{"compound": "gas-phase PtHF5···AlH3 adduct formed prior to ligand exchange to PtH2F4 and AlH2F", "system": "spin multiplicity 3", "method": "ωB97X-D3(BJ)", "r(Pt–F) of the scissile bond [Å]": 2.21, "MBO(Pt–F) for the bond broken during the reaction": 0.15, "r(Al–H) of the scissile bond [Å]": 1.67, "MBO(Al–H) for the bond broken during the reaction": 0.70, "separation of the platinum and hydrogen atoms between which the reaction forms a bond [Å]": 3.94, "Mayer bond order of the Pt–H bond formed in the reaction": 0.00}
{"compound": "the gas-phase ligand exchange PtH3F3 + AlH3 → PtH4F2 + AlH2F", "method": "ωB97X-D3(BJ)", "remark": "a species has a lower, rearranged form", "Pt–F bond distance (reacting bond, first reactant) [Å]": 1.92, "MBO of the reacting Pt–F bond in reactant 1": 0.74, "Hirshfeld charge of Pt in the first reactant [e]": 0.66}
{"compound": "an intermediate of the gas-phase ligand exchange PtH3F3 + SiH4 → PtH4F2 + SiH3F", "system": "triplet, whose only reacting bonds are the old Pt-F and the new Si-F", "method": "ωB97X-D3(BJ)", "r(Pt–F) of the scissile bond [Å]": 2.33, "MBO(Pt–F) for the bond broken during the reaction": 0.09, "r(Si–H) of the scissile bond [Å]": 4.92, "MBO(Si–H) for the bond broken during the reaction": 0.00, "separation of the platinum and hydrogen atoms between which the reaction forms a bond [Å]": 3.77, "Mayer bond order of the Pt–H bond formed in the reaction": 0.00}